IrAgIn4 in #140 | r2SCAN | states at the Fermi level 0.49 per eV per atom
Ga2UBr6 in #14 | r2SCAN+U | other spins edge below the valence band top 0.11 eV | other spins edge above the conduction band bottom 1.03 eV
Ti6BN3 in #11 | r2SCAN | absorption of a small sphere in water (400 to 700 nm) 14 μm²/μm³ | absorption of a small sphere in water (700 to 1350 nm) 5.5 μm²/μm³
C8H10ClN3O2 in #2 | r2SCAN with spin–orbit coupling | valence spin splitting 0.00 meV | valence spin splitting coefficient α 0.00 eV Å | conduction spin splitting 0.00 meV | conduction spin splitting coefficient α 0.00 eV Å
Eu2InSbO7 in #74 | r2SCAN | field gradient Vzz (In) 10.4 ×10²¹ V/m² | field gradient's asymmetry (In) 0.62 | quadrupole coupling size (In) 194 MHz | highest NQR line (In) 31.3 MHz | field gradient Vzz (Sb) 11.7 ×10²¹ V/m² | field gradient's asymmetry (Sb) 0.37
KCr(SO4)2 in #147 | r2SCAN+U | field gradient Vzz (K) 1.94 ×10²¹ V/m² | field gradient's asymmetry (K) 0.00 | quadrupole coupling size (K) 2.82 MHz | highest NQR line (K) 1.41 MHz | field gradient Vzz (Cr) -0.94 ×10²¹ V/m² | field gradient's asymmetry (Cr) 0.00
Pd2InGa in #194 | r2SCAN | colour CIELAB (L*) 80 | colour CIELAB (a*) -1 | colour CIELAB (b*) 1 | colour CIELAB (C*) 1
Rb4Mg3VF12 in Im-3m | HSE06 | calculated band gap 4.52 eV
Y2Ni2Si2C in #12 | r2SCAN | permittivity at 633 nm (ε1) 2.9 | permittivity at 633 nm (ε2) 12
TiW3 in P4/mmm | r2SCAN | mean interband ε2 from 800 to 2500 nm 29
Tl2PbPu3O12 in #5 | r2SCAN | distance to the next valence band of its spin 0.18 eV
K2AcReN4 in #82 | r2SCAN | hole mass (in the ab plane) 2.4 m_e | hole mass (along c) 5.8 m_e
ZnSbF5 in C2/c | r2SCAN | electrons per atom (filled shells, Zn 3d) 9.9 | band centre from the valence band top (filled shells, Zn 3d) -3.56 eV | electrons per atom (filled shells, Sb 5s) 1.7 | band centre from the valence band top (filled shells, Sb 5s) -5.09 eV | electrons per atom (filled shells, Sb 5p) 1.1 | band centre from the valence band top (filled shells, Sb 5p) -4.10 eV
SrCaMg2Bi4 in #107 | r2SCAN+rVV10 | reflectance (450 nm) 47 % | reflectance (550 nm) 35 % | reflectance (633 nm) 27 % | reflectance (650 nm) 26 %
Y5In2Ge2 in Cmce | r2SCAN | volume 26.7 Å³ per atom
Sr5Ir2Zn5 in C2/m | r2SCAN | mean Bader charge (Sr) 1.31 e | mean Bader charge (Ir) -1.64 e | mean Bader charge (Zn) -0.65 e